DFT results

## pristine W(110) compared with an amorphous Si3N4 surface carrying 4.3 NH2 and 4.3 NH groups per nm², initial uptake of tetrakis(dimethylamido)hafnium after the inhibitor butyl(dimethylamino)dimethylsilane (100 Pa; a full layer wherever it stays), precursor partial pressure 10 Pa
transition-state theory on optB88-vdW//r²SCAN+rVV10 (no better than guessing on published processes) results
remark: r2SCAN+rVV10 missed its lab check on sticking probabilities; first steps on ideal surfaces, not a film's selectivity; one patch of a glass that a learned potential made; the slab has a lower form; this approach missed its lab check on selectivity; uptake on W(110) may be too high
log10 of the uptake rate ratio of W(110) to Si3N4 at 150 °C: -14.2
log10 of the uptake rate ratio of W(110) to Si3N4 at 250 °C: -11.9
log10 of the uptake rate ratio of W(110) to Si3N4 at 350 °C: -10.0